{"formula": "MnAl2Te4", "sg": "I-42m", "case": "at 600 K", "xc": "r2SCAN+rVV10", "median free path (heat carriers) [nm]": 28, "median speed (heat carriers) [km/s]": 1.7, "median lifetime (heat carriers) [ps]": 15}
{"formula": "cubic magnesium indium chromium selenide (MgInCr4Se8)", "sg": "F-43m, #216", "case": "at 300 K", "xc": "r²SCAN", "median free path (heat carriers) [nm]": 85, "median speed (heat carriers) [km/s]": 2.3, "median lifetime (heat carriers) [ps]": 32}
{"formula": "monoclinic manganese scandium chromium oxide (MnSc2CrO6)", "sg": "P21/c, #14", "case": "at 300 K", "xc": "r2SCAN+U", "median free path (heat carriers) [nm]": 43, "median speed (heat carriers) [km/s]": 4.3, "median lifetime (heat carriers) [ps]": 7.2}
{"formula": "hexagonal magnesium diboride", "case": "at 300 K", "xc": "r²SCAN", "median free path (heat carriers) [nm]": 28, "median speed (heat carriers) [km/s]": 7.0, "median lifetime (heat carriers) [ps]": 5.0}
{"formula": "orthorhombic MgSiP2 (magnesium silicon phosphide)", "sg": "Pna21, #33", "case": "at 600 K", "xc": "r²SCAN", "median free path (heat carriers) [nm]": 89, "median speed (heat carriers) [km/s]": 3.7, "median lifetime (heat carriers) [ps]": 19}
{"formula": "MgAgAs-type SnAuEr", "case": "at 600 K", "xc": "r²SCAN", "median free path (heat carriers) [nm]": 24, "median speed (heat carriers) [km/s]": 1.9, "median lifetime (heat carriers) [ps]": 12}
{"formula": "cubic zinc manganese chromium telluride (ZnMnCr4Te8)", "sg": "F-43m, #216", "case": "at 300 K", "xc": "r2SCAN+rVV10", "median free path (heat carriers) [nm]": 130, "median speed (heat carriers) [km/s]": 1.9, "median lifetime (heat carriers) [ps]": 61}
{"formula": "triclinic yttrium bismuth oxide (Y3BiO7)", "sg": "P-1, #2", "case": "at 600 K", "xc": "r²SCAN", "median free path (heat carriers) [nm]": 22, "median speed (heat carriers) [km/s]": 3.2, "median lifetime (heat carriers) [ps]": 5.6}